Computed values

pristine Mo(110), C atom (in C11H13Hf; bonded to 2 C and Hf, and to 2 Mo of the surface) of reacted HfCp2Me2 (split into C11H13Hf (on Mo) and CH3 (on Mo)), at a coverage of 0.89/nm² by r2SCAN+rVV10 (remark: other products may be lower) -> minimum bond distance r$_{min}$(C–C) 1.44 Å, d$_{max}$(C–C) 1.45 Å, carbon–hafnium bond length 2.50 Å, smallest r(C–Mo) to a substrate atom 2.29 Å, longest C–Mo(surf) bond length 2.34 Å, z coordinate relative to the highest non-hydrogen atom of the slab without adsorbate 2.0 Å